Calculated properties

1. niobium vanadium boride (NbVB) (P3m1, trigonal), lattice parameters set to NbVC values: SCAN DOS near EF (about ±0.2 eV) 0.610 states/eV per atom, mean carrier speed at the Fermi energy 3.936 10⁵ m/s
2. CsCl-type GaRu: r2SCAN meta-GGA DOS near EF (about ±0.2 eV) 0.844 states/eV per atom, mean carrier speed at the Fermi energy 5.028 10⁵ m/s